Computed values

LiSeSbS (space group Pm, monoclinic), +4.5% [001]/[010] shear strain | PET-OMat-S (machine-learned potential) | strain energy 3.191 meV/atom | shear stress component 0.208 GPa
Ag2CuAsTe4 (space group I-4), +2% biaxial strain in the (110) plane | HSE06 | strain energy 5.261 meV/atom | avg. in-plane stress (+ = tension) 1.395 GPa
GaBP2 (space group P-4m2, tetragonal), biaxial ε∥ = +1.2%, (110) plane | LDA | strain energy 3.157 meV/atom | avg. in-plane stress (+ = tension) 2.726 GPa
Mg3RbKGeP4 (space group P2, monoclinic), uniaxial [001] strain of +1.2% | PBEsol | strain energy 0.292 meV/atom | stress along the uniaxial loading direction (positive for tension) 0.310 GPa